formula; space group; theory; calculated band gap [eV]
orthorhombic KLi2F3; Immm; hybrid DFT (HSE06); 9.5
rhombohedral Cs3MoO3F3; R3; DFT (r2SCAN); 4.5